Cu(111) (fcc)/HfSi(010) (FeB-type) contact, listed from the bottom up, matched at 12:2 surface cells, strained by up to 2.3%, each crystal's close-packed rows turned from the last one's by 1° / PBEsol + Landauer transport (remark: the same calculation in r2SCAN missed its lab check on sharp joins of pure metals; an idealized interface) / Sharvin-corrected specific resistance 4.49 fΩ m² / electron reflection coefficient R (mean), bottom Cu side incidence 86.7 % / mean electron reflection probability for incidence from the upper HfSi 45.7 % / specific Landauer conductance (per unit area) 0.1475 ×10¹⁵ S/m²
gas-phase reaction Rh(MeCp)(chd) → Rh(cyclo[CH2CHCHCHCHCH]) + MeCpH, MeCpH: 1-methylcyclopentadiene, chd: 1,3-cyclohexadiene / CCSD(T)//PBE0-D3(BJ) (remark: not checked against measurements; a ground state's spin is unsure) / enthalpy change for the reaction at 298 K 367.3 kJ/mol
GaN(0001) (0.75 ML OH + 0.25 ML H2O, occupying all Ga top sites), etch step *Ga + *OH + HF(g) → *Ga-F + H2O(g) (HF turning OH into H2O), 1.05 nm² cell / RPBE//r2SCAN+rVV10 (remark: not checked against measurements; a higher saddle may lie on the way; the polar slab has an unscreened field; the saddle covers only a later part of the step; the surface is metastable, as it has a lower form) / ETS − EIS 0.55 eV / TS energy relative to separated reactants 0.04 eV / Ea,overall (largest rise from any state to a later one, incl. desorption) 0.55 eV
splitting of CHNH* into CH* + NH* on the mixed aluminum/cobalt-terminated CoAl(110) surface / harmonic transition-state theory on rev-vdW-DF2 (remark: this method missed its lab check on barriers) / log10 kf(200 °C) in s⁻¹ 4.0 / log10 kf(300 °C) in s⁻¹ 5.6 / log10 kf(400 °C) in s⁻¹ 6.7 / log10 of the reverse reaction rate per site in s⁻¹ at unit coverages and 300 °C 2.6